| Compound | Case | Theory | Remark | Result |
|---|---|---|---|---|
| isolated slab with 8 metal-atom layers built from bulk ferroelectric Pca21 HfO$_{2}$ in the (100) orientation | polar axis c, with 2 × (O replaced by 2 F) on each face per 25 Å² cell | r²SCAN+rVV10 | not checked against measurements; the k-mesh can miss a band edge | E$_{vac}$ − E$_{CBM}$(bulk) averaged over both faces 4.47 eV |
| freestanding ZrO$_{2}$ membrane with ($\bar{1}$01) faces and 8 cation layers, derived from the monoclinic P21/c polymorph | with 1 NH3 taken up on each face per 35 Å² cell | one-shot HSE06 on r²SCAN+rVV10 orbitals and geometries | not checked against measurements; sensitive to the arrangement of H; the k-mesh can miss a band edge | E$_{vac}$ − E$_{CBM}$(bulk) averaged over both faces 1.04 eV |
| a free-standing (001) film of 10 cation layers cut from rutile (P42/mnm) TiO2 | 2×2 cell, with 2 H2O taken up on each face per 84 Å² cell | one-shot HSE06 on r²SCAN+rVV10 orbitals and geometries | not checked against measurements; sensitive to the arrangement of H; one-shot gaps come out too wide in this compound; the k-mesh can miss a band edge | electron affinity averaged over both surfaces 3.77 eV; calculated bandgap energy (counting any surface states) 4.15 eV |
| isolated slab with 12 metal-atom layers built from bulk ferroelectric Pca21 Hf$_{0.5}$Zr$_{0.5}$O$_{2}$ in the (101) orientation | polar axis c, Hf and Zr in alternate planes, with 1 × (OH⁻ added on the positive face and H⁺ added on the negative face) per 37 Å² cell | one-shot HSE06 on r²SCAN+rVV10 orbitals and geometries | not checked against measurements; sensitive to the arrangement of H; the k-mesh can miss a band edge | electron affinity from the bulk CBM at the positive polar surface 1.36 eV; bulk-based EA of the negatively polarized surface 0.94 eV |
| unsupported (100) nanosheet of 8 cation layers taken from cubic rock-salt ZnO (Fm-3m) | bare | r²SCAN+rVV10 | not checked against measurements; the k-mesh can miss a band edge | E$_{vac}$ − E$_{CBM}$(bulk) averaged over both faces 3.75 eV |